With HSE, we obtain for La₃CrAl₃Ge₂ in P6̄2m a magnetic moment of 0.3 μB/atom.